Calculated properties

Compound, Symmetry, Theory, Result
Rb3FeH6, Fm-3m, BLYP, largest local spin magnetic moment μ_spin 1.106 μB
Ag2 Mg3 P2 S1, No. 123, r2SCAN, formation energy from the elements -0.56 eV atom⁻¹
Cd2ZnS2Te, P3m1, r2SCAN, lattice parameter along the a axis 4.184 Å; c lattice constant 10.46 Å; theoretical density 5.046 g/cm3; nearest-neighbor distance averaged over all atoms 2.534 Å; shortest S–X distance (X in the first shell) 2.493 Å; longest center-to-vertex distance in the S coordination polyhedron 2.559 Å
S1 Sc2 Y1, No. 166, PBEsol, K0 61 GPa
Hg2 Mg1 S2 Se4 Zn3, No. 8, r2SCAN, theoretical density 5.713 g/cm3; nearest-neighbor distance averaged over all atoms 2.451 Å; lattice parameter along the a axis 21.37 Å; b lattice parameter 4.058 Å; c lattice constant 6.715 Å; interaxial angle β in the conventional cell 90.07 °
Po1 S1 Zr1, No. 62, HSE06+D3(BJ), average volume per atom 26.1 Å³ per atom
Be3 Hg2 S8 Zn3, No. 156, HSE06, calculated minimum vertical band gap 2.156 eV
Hf1 Li1 Ni4, No. 216, HISS+SOC, calculated band gap 0.00 eV